First-principles data

[DFT-r2SCAN] PrAu2In4 (Pnma): absorptive part of the interband relative permittivity at 0.5 eV = 76, absorptive part of the interband relative permittivity at 0.75 eV = 49, absorptive part of the interband relative permittivity at 1 eV = 39, absorptive part of the interband relative permittivity at 1.25 eV = 39, absorptive part of the interband relative permittivity at 1.5 eV = 35, absorptive part of the interband relative permittivity at 2 eV = 33
[DFT-r2SCAN] HfZrAuC (R3m): nearest-neighbour Hf–C distance = 2.25 Å, nearest-neighbour Zr–C distance = 2.33 Å, nearest-neighbour Hf–Au distance = 2.94 Å